Simulation summary

CsSeCN in Pnma, (100) surface, ending in Se over CsC; r2SCAN+rVV10; calculated surface gap 4.22 eV
baddeleyite-type scandium oxyfluoride, (001) surface, O termination above F; DFT-r2SCAN; calculated surface gap 4.62 eV
Ca3Mn2O6 in I4/mmm, (101) surface, ending in MnO over O; r2SCAN+U; calculated surface gap 1.02 eV
MgCdS₂ in P-4m2, tetragonal, (114) surface, MgCdS₂ termination above MgCdS₂; DFT-r2SCAN; calculated surface gap 2.48 eV